Computed values

CsCl-type PdIn; MACE-MPA-0 (machine-learned potential); mean atomic volume 17.8 A^3/atom